Relaxed structures from a DFT study of one Cs atom on free-standing monolayer 1H-MoS2 with Nb in place of one Mo

They can include metastable forms and reference structures, such as a clean host or a free molecule. Learned potentials proposed many of the starting structures, and made any amorphous part.

A slab (CsMo26NbS54), relaxed in r2SCAN+rVV10:
82
Lattice="14.2758 8.2421 0 -14.2758 8.2421 0 0 0 17" pbc="T T F"
S -0.001 1.867 5.525
S -4.758 4.573 5.539
S -1.592 4.587 5.537
S 1.589 4.587 5.537
S 4.756 4.573 5.539
S -9.504 7.317 5.536
S -6.341 7.318 5.536
S -3.173 7.326 5.536
S -0.001 7.326 5.538
S 3.171 7.326 5.536
S 6.339 7.318 5.536
S 9.502 7.318 5.536
S -11.101 10.07 5.543
S -7.933 10.067 5.539
S -4.764 10.065 5.536
S -1.588 10.069 5.539
S 1.586 10.069 5.539
S 4.762 10.065 5.536
S 7.93 10.067 5.539
S 11.099 10.07 5.543
S -6.351 12.812 5.537
S -3.183 12.804 5.536
S -0.001 12.811 5.543
S 3.181 12.804 5.536
S 6.349 12.812 5.537
S -1.623 15.542 5.524
S 1.621 15.542 5.524
Mo -1.601 2.764 7.095
Mo 1.599 2.764 7.095
Mo -6.343 5.488 7.095
Mo -3.175 5.499 7.095
Mo -0.001 5.498 7.095
Mo 3.173 5.499 7.095
Mo 6.341 5.488 7.094
Mo -11.078 8.237 7.095
Mo -7.922 8.233 7.094
Mo -4.76 8.236 7.094
Mo -1.588 8.239 7.095
Mo 1.586 8.239 7.095
Mo 4.757 8.236 7.094
Mo 7.92 8.233 7.094
Mo 11.076 8.237 7.095
Mo -9.515 10.985 7.098
Mo -6.348 10.981 7.094
Mo -3.181 10.977 7.095
Mo -0.001 10.98 7.098
Mo 3.179 10.977 7.095
Mo 6.346 10.981 7.095
Mo 9.513 10.985 7.098
Mo -4.768 13.726 7.094
Mo -1.6 13.708 7.095
Mo 1.598 13.708 7.095
Mo 4.766 13.726 7.094
Nb -0.001 16.478 7.097
S -0.001 1.883 8.665
S -4.759 4.576 8.652
S -1.593 4.591 8.652
S 1.591 4.591 8.652
S 4.757 4.576 8.651
S -9.5 7.316 8.651
S -6.34 7.318 8.652
S -3.174 7.326 8.652
S -0.001 7.326 8.652
S 3.172 7.326 8.652
S 6.338 7.318 8.652
S 9.498 7.316 8.651
S -11.1 10.07 8.65
S -7.929 10.066 8.651
S -4.765 10.064 8.652
S -1.59 10.067 8.652
S 1.588 10.067 8.652
S 4.762 10.064 8.652
S 7.927 10.066 8.651
S 11.098 10.07 8.651
S -6.351 12.812 8.651
S -3.186 12.802 8.651
S -0.001 12.81 8.65
S 3.184 12.802 8.651
S 6.349 12.812 8.651
S -1.637 15.534 8.664
S 1.635 15.534 8.664
Cs -0.001 16.477 11.476

A slab (CsMo26NbS54), relaxed in r2SCAN+rVV10:
82
Lattice="14.2758 8.2421 0 -14.2758 8.2421 0 0 0 17" pbc="T T F"
S -3.176 1.834 5.536
S 3.173 1.834 5.536
S -0.002 1.871 5.517
S -7.926 4.575 5.532
S -4.757 4.578 5.532
S -1.59 4.588 5.534
S 1.587 4.588 5.534
S 4.754 4.578 5.532
S 7.923 4.575 5.532
S -12.652 7.306 5.517
S -9.501 7.322 5.529
S -6.339 7.322 5.53
S -3.172 7.328 5.532
S -0.002 7.328 5.534
S 3.169 7.328 5.532
S 6.335 7.322 5.53
S 9.497 7.322 5.529
S 12.649 7.306 5.517
S -7.931 10.071 5.532
S -4.763 10.07 5.532
S -1.59 10.071 5.534
S 1.586 10.071 5.534
S 4.76 10.07 5.532
S 7.928 10.071 5.532
S -3.185 12.811 5.533
S -0.002 12.818 5.541
S 3.182 12.811 5.533
Nb -0.002 0.003 7.089
Mo 4.76 2.748 7.089
Mo -1.597 2.764 7.093
Mo 1.593 2.764 7.093
Mo -9.508 5.49 7.09
Mo -6.341 5.493 7.089
Mo -3.174 5.501 7.09
Mo -0.002 5.501 7.092
Mo 3.171 5.501 7.09
Mo 6.338 5.493 7.089
Mo 9.505 5.49 7.09
Mo -11.074 8.243 7.087
Mo -7.92 8.238 7.088
Mo -4.758 8.24 7.089
Mo -1.588 8.242 7.091
Mo 1.585 8.242 7.091
Mo 4.755 8.24 7.089
Mo 7.917 8.237 7.088
Mo 11.071 8.243 7.087
Mo -6.348 10.986 7.089
Mo -3.181 10.982 7.091
Mo -0.001 10.979 7.09
Mo 3.178 10.982 7.091
Mo 6.345 10.986 7.089
Mo 9.513 10.99 7.089
Mo -1.606 13.718 7.09
Mo 1.602 13.718 7.09
S 3.177 1.834 8.642
S -7.924 4.575 8.646
S -4.758 4.579 8.645
S -1.591 4.59 8.649
S 1.588 4.59 8.649
S 4.755 4.578 8.646
S 7.921 4.575 8.646
S -9.498 7.323 8.645
S -6.339 7.322 8.646
S -3.174 7.328 8.648
S -0.002 7.329 8.648
S 3.17 7.328 8.648
S 6.336 7.322 8.646
S 9.495 7.323 8.646
S -7.931 10.071 8.645
S -4.765 10.069 8.647
S -1.591 10.069 8.647
S 1.588 10.069 8.647
S 4.762 10.069 8.647
S 7.927 10.071 8.645
S 11.095 10.076 8.642
S -3.189 12.809 8.649
S -0.002 12.808 8.636
S 3.186 12.809 8.649
S -0.002 1.872 8.671
S -12.638 7.312 8.655
S 12.635 7.313 8.655
Cs -0.003 14.766 11.483
